Simulation summary

Q: What does r²SCAN give for an O atom (neighbours Zn at 1.79 Å (which has 3 O), In at 2.09 Å (5 O), In at 2.26 Å (5 O); 3.45 Å from the defect) at an O vacancy (charge +1; the missing O was bonded to 2 In and 1 Zn; nearest metals In at 2.0 Å, In at 2.5 Å, Zn at 2.7 Å, Ga at 3.3 Å and In at 3.6 Å) in amorphous InGaZnO4 of low density (4.75 g/cm³) (remark: a learned potential made the glass; this form is never the stable one in HSE06)?
A: The net s spin on the atom (in its PAW sphere) is 0.005 electrons and the net p spin on the atom (in its PAW sphere) is 0.087 electrons.